Computed values

P6/mmm LaZn5 (10-10) on top of I4/mmm In (110) was studied in r2SCAN+rVV10, where its ideal work of separation (W_sep) equals 1.71 J m⁻², its minimum atom–atom distance between film and substrate equals 2.78 angstrom and its Φ(LaZn5) − Φ(In) equals -0.949 eV.